LaNbPO [P4/nmm], (100) surface, 6.0 Å film
functional: PBEsol
electron work function: 3.31 eV

Sc₃GaAl₂N₆ [Pm, #6]
functional: DD-r2SCANH
theoretical largest energy gap near the Fermi level: 2.265 eV
theoretical E_gap (HOMO-LUMO): 2.265 eV

LaFeAl₁₁ [P1̄, #2], neutral Al vacancy (next to 8 Al and 2 Fe), 26-atom cell
functional: PBEsol
D(E) averaged from about 0.4 eV below to about 0.4 eV above EF: 0.470 states/eV per atom

tin arsenide(101̄0) slab [P6₃/mmc, #194], 13.7 Å film
functional: HSE06
electron work function: 4.91 eV

MgFe6Ge4, (0001) film, about 13 Å thick (on the ordered crystal's own axes)
functional: PBEsol
D(E) averaged from about 0.2 eV below to about 0.2 eV above EF: 0.829 states/eV per atom
spin polarisation of the electronic states near the Fermi level: -49.18 %
max. atomic spin moment ms: 1.934 Bohr magnetons

IrRh2Co3Ni2 [C2/m]
functional: BEEF-vdW
magnetic moment per atom: 0.98 μ_B/atom

MnFe₂Ge [Fm3̄m, #225]
functional: r2SCAN
D(E) averaged from about 0.2 eV below to about 0.2 eV above EF: 0.904 states/eV per atom
mean magnitude of the group velocity on the Fermi surface: 2.582 10⁵ m/s
spin polarisation of the electronic states near the Fermi level: -18.73 %
max. atomic spin moment ms: 2.278 Bohr magnetons

CaBi₂O₄ [C2/m, #12], Sb-for-Bi substitution, 1 in 8
functional: PBEsol
substitution energy: -0.30 eV